DFT results

- In2Al2P3As (space group P-4m2): HSE12s lowest optical phonon at the zone centre (negative if imaginary) 57.48 cm⁻¹